## NH<sub>3</sub> adsorption on the pristine 2×1 diamond(100) surface with symmetric dimers, adsorbed without dissociation, 0.99/nm²
RPA+rSE@PBEsol//r2SCAN+rVV10 results
remark: this method missed its lab check; probably bound too strongly, as single excitations are large
adsorption energy (negative if bound): -0.90 eV

## Cl substituting for Al at the Σ3 (112)[1-10] symmetric tilt grain boundary in L12 Al3Sc, one solute atom per 1.64 nm²
PBEsol results
remark: not checked against measurements; the cut leaves faces that lie above the crystal's plain ones
free-surface minus interface segregation energy per solute atom (Rice-Wang, negative = embrittling), with the most stable site on either fracture surface: -2.89 eV

## Si3Ge (P-4m2) with P on 4.17% of the Si sites (1.5×10²¹ cm⁻³), ordered alloy, periodic array of neutral dopants, site beside 4 Si, at the undoped r2SCAN lattice, site symmetry -42m, no spin-orbit coupling
HSE06 on r2SCAN geometries results
remark: not checked against measurements; another form is close in energy, and other methods may prefer it
energy of the conduction valley at 0.33 of the way from Γ to Z relative to the band edge (undoped host): 0.180 eV
change on doping in the energy of the conduction valley at 0.33 of the way from Γ to Z relative to the band edge: -0.051 eV

## interstitial H near the interface of amorphous Al2O3 on amorphous InGaZnO4, 0.1 Å into the amorphous Al2O3 from interface 2, bonded to 1 O at charge +1, bonded to 1 Ga at charge -1
HSE06 results
remark: one site in one model; one charge is only metastable; the H stays a proton, with its electrons on the stack's own atoms; this method missed its lab check
(0/-1) charge transition level above the VBM of amorphous InGaZnO<sub>4</sub>: 2.78 eV
conduction band minimum of amorphous InGaZnO<sub>4</sub> minus the (0/-1) charge transition level: -0.15 eV
(0/-1) charge transition level above the VBM of amorphous Al<sub>2</sub>O<sub>3</sub>: 2.64 eV
conduction band minimum of amorphous Al<sub>2</sub>O<sub>3</sub> minus the (0/-1) charge transition level: 2.80 eV

## inward diffusion of O at the Si-terminated C54-TiSi2(111) surface, axes a < b < c, the most weakly bound atom of an adsorbed layer of 10.3 O atoms/nm² (7 per cell), with the others left on the surface, from its most stable site on the surface to that up to 2.15 Å deep
BEEF-vdW + harmonic transition-state theory on rescaled rev-vdW-DF2 geometries and vibrations results
remark: not checked against measurements; the clean surface is partly reconstructed; metastable, as a structure with one of the layer's atoms under the surface lies lower
rate constant at 200 °C expressed as log₁₀(k/s⁻¹): -19.2
rate constant at 300 °C expressed as log₁₀(k/s⁻¹): -13.7
rate constant at 400 °C expressed as log₁₀(k/s⁻¹): -9.7

## the gas-phase reaction HfI4 + SiH3NHSiH3 → Hf(N(SiH3)2)I3 + HI, second reactant: a molecular model of an imide bridge; surface modeled: silicon nitride
PBE0-D3(BJ)//ωB97X-D3(BJ) results
remark: not checked against measurements; the new group bends back onto the metal, which a surface may not allow
enthalpy change of the reaction at 298 K: 37.7 kJ/mol

## Si, substitutional Sn dopant complexed with the Fe interstitial (Sn<sub>Si</sub>–Fe<sub>i</sub>), charge +1, spin 3/2, about C2v symmetry, nucleus: Si with 4 Si at 2.35 to 2.36 Å, 4.55 Å from the atom with the most spin, mean of 2 alike
PBEsol on HSE06 geometries results
net unpaired spin inside the atomic Voronoi polyhedron: 0.006 electrons

## amorphous phase of In-Ga-Zn-O with 4:2:3 cation stoichiometry, O atom (bonded to 4 In; 3.07 Å from the defect) at interstitial H (charge -1; as a hydroxyl; nearest metals In at 2.6 Å, In at 2.7 Å, In at 2.8 Å, In at 2.8 Å and Zn at 3.1 Å)
HSE06 on r2SCAN geometries results
remark: such values missed their lab check; a learned potential made the glass; it may ionize in a larger cell; metals trap two of the electrons, and in HSE06 such forms are almost never as stable as charge +1; includes a lasting rearrangement of the glass
¹⁷O quadrupolar coupling constant C_Q: 2.11 MHz

## the gas-phase ion-pair formation e⁻ + NbO(OMe)3 → NbO(OMe)2⁺ + OCH3⁻ + e⁻
r2SCAN-D4//ωB97X-D3(BJ) results
remark: not checked against measurements
thermodynamic threshold energy at 0 K: 10.09 eV

## gas-phase ion-pair formation e⁻ + nPr → C2H4⁺ + CH3⁻ + e⁻, parent molecule: propyl radical
r2SCAN-D4//ωB97X-D3(BJ) results
remark: not checked against measurements
thermodynamic threshold energy at 0 K: 11.37 eV

## reaction Co(EtCp)2(g) + SiHCl3(g) → CoSi(s) + 2 cyclo[C(CHCH3)CHCHCHCH](g) + 3 HCl(g)
ωB97M-V with measured sublimation enthalpies and rev-vdW-DF2's formation energy of the solid results
remark: this method missed its lab check
298 K reaction enthalpy: 2.70 eV

## GaAs, arsenic–gallium divacancy (V<sub>As</sub>–V<sub>Ga</sub>), charge-state-specific ground-state geometry
HSE06 results
V<sub>rel</sub> (q = +1, E<sub>F</sub> = VBM): 4.5 Å³
ΔV<sub>rel</sub> (q = +1, E<sub>F</sub> = E<sub>C</sub>): 23.2 Å³
minimum dE_f/dε over defect orientations for biaxial tensile strain in the (001) plane, q = +1, E<sub>F</sub> at the VBM: -54 meV/%
largest (most positive) strain derivative of the formation energy among defect orientations, (001) biaxial tension, charge state +1, Fermi level at the valence band maximum: -8 meV/%
strain derivative of the defect formation energy for uniaxial stress along [110] (tensile strain positive), charge state +1, E<sub>F</sub> at the VBM, minimum over defect orientations: -47 meV/%
upper limit over orientations of the formation energy vs. tensile strain slope, uniaxial stress along [110], charge +1, Fermi energy at the valence band edge: 4 meV/%

## Si<sub>4</sub>O<sub>5</sub>N<sub>2</sub> glass, reaction Si-N + HF → Si-F + H-N of one molecule with one Si-N bond, for one 1.84 Å Si–N linkage singled out for a low-lying reaction product, its attacked Si joined to 3 O and 1 N and its outgoing N bridging 3 Si at 110° and 142° to the linkage
transition-state theory on r2SCAN+rVV10 results
remark: not checked against measurements; a learned potential made the glass; may be several orders of magnitude too high; rough, as the saddle's unstable mode wasn't resolved; no tunnelling or back reaction
log10 of the first-order rate constant in s⁻¹ at 25 °C for a molecule adjacent to the bond: 7.8
base-10 logarithm of the per-bond reaction rate in s⁻¹ under equilibrium with the gas phase (p = 1 bar, T = 25 °C): 2.3

## the gas-phase dissociative ionization e⁻ + PS2 → PS + S⁺ + 2 e⁻
PBE0-D3(BJ)//ωB97X-D3(BJ) results
remark: not checked against measurements
thermodynamic threshold energy at 0 K: 13.75 eV

## a-InZnO (In:Zn = 1:2), Zn atom (neighbours O at 1.86, 1.94, 1.98 and 2.23 Å; nearest metal Zn at 2.79 Å; 2.59 Å from the defect) at interstitial H (charge +1; as a hydroxyl; nearest metals Zn at 2.4 Å, Zn at 2.6 Å, Zn at 2.6 Å, In at 2.7 Å and Zn at 2.8 Å)
HSE06 ΔSCF on r2SCAN geometries results
remark: not checked against measurements; a learned potential made the glass; without the cell's charged background, about 0.2 eV higher per unit of positive charge
XPS chemical shift ΔE<sub>b</sub> of the Zn 2p level relative to its mean in the defect-free film: 0.55 eV

## reaction WSCl<sub>4</sub>⁺(g) → WCl<sub>4</sub>(g) + S⁺(g)
ωB97M-V//ωB97X-D3(BJ) results
remark: not checked against measurements
0 K dissociation energy: 4.11 eV